First-principles data

rev-vdW-DF2//r2SCAN+rVV10 predicts that disilazane adsorbed on α-cristobalite SiO2(101) with 4.9 single silanols per nm² (coverage 0.61 per nm², intact) (remark: the same calculation in r2SCAN+rVV10 missed its lab check) has an adsorption energy E_ads (negative = exothermic) of -0.60 eV.
HSE06-D3//r2SCAN+rVV10 predicts that Cl2 adsorbed on Si(100)-(2×1), with one Cl on each dimer atom (coverage 0.85 per nm², intact) (remark: not checked against measurements; at best metastable, as a reacted form is lower in r2SCAN+rVV10) has an adsorption energy E_ads (negative = exothermic) of -0.19 eV.
rev-vdW-DF2//r2SCAN+rVV10 predicts that adsorption structure of SiH₃Cl on bare, non-hydroxylated α-Al₂O₃(0001) (molecularly adsorbed at 0.73 per nm²) (remark: not checked against measurements; partly dissociated, with a bond stretched by over 18%; at best metastable, as a reacted form is lower in r2SCAN+rVV10; a bond of the surface opens) has an adsorption energy E_ads (negative = exothermic) of -1.49 eV.
ωB97M-V//r2SCAN+rVV10 gives atomic F adsorbed on hydroxylated monoclinic HfO2(-111), with 2.3 terminal OH and 2.3 bridging OH per nm² (coverage of 0.76 nm⁻²) (remark: not checked against measurements) an adsorption energy E_ads (negative = exothermic) of -2.54 eV and an adsorption energy relative to ½ F₂ of -1.72 eV.